First-principles data

| Crystal | Space group | Functional | Magnetic moment per atom [Bohr magnetons per atom] |
|---|---|---|---|
| Li6SiAs | P-6m2 | r²SCAN+rVV10 | 0.00 |
| CdP₂Si | I4̄2d | r²SCAN | 0.00 |
| In₈Pb₂Pt | P4/mmm | r²SCAN | 0.00 |
| BiCl | C2/m | PBE+D3 | 0.00 |
| CaTe | Pm3̄m | r²SCAN+rVV10 | 0.00 |
| Br₆GeMgRb₂ | P3̄m1 | r²SCAN+rVV10 | 0.00 |
| Bi₄Rh₇S₄ | C2/m | r²SCAN | 0.00 |
| CsGaI₂S | P1̄ | r²SCAN | 0.00 |
| Li2Ti2O5 | Ccc2 | r²SCAN | 0.00 |
| CsKSe₃ | Cmc2₁ | r²SCAN+rVV10 | 0.00 |
| WAl3B8 | P6/mmm | r²SCAN | 0.00 |
| K₂Sb₂Th | P3̄m1 | r²SCAN+rVV10 | 0.00 |